Simulation summary

| formula | space group | case | method | fraction of the ballistic conductance carried by surface states (more than 75% of their weight within 5 Å of the surface) [%] |
|---|---|---|---|---|
| ruthenium | No. 194 | suspended (0001)-oriented film, 2.99 nm in thickness,, 14 atomic layers thick, top surface covered by an ordered hydrogen overlayer at 7.9 atoms nm⁻², T = 300 K, current ∥ [11-20], from atomic-sphere projections | r²SCAN | 3 |